Simulation summary

When the band of the symmetric Si-O stretch of O bonded to two Si (mixed with the skeletal bend at Si bonded to C, Cl and two O; the higher in wavenumber of 2 such; 3 modes per cell) at the reacting site after the step O-H* + O-Si(nPr)Cl2* → (O)2Si(nPr)Cl* + HCl (earlier: Si(nPr)Cl3 binds at O-H and loses Cl as HCl) on amorphous SiO2 with 4.1 OH per nm² (1.5 nm² cell) is calculated with rev-vdW-DF2 (remark: one small patch, and a learned potential made the glass; the product may have lower forms), the mean internuclear distance r of the bonds taking part in the stretch is 1.654 angstrom.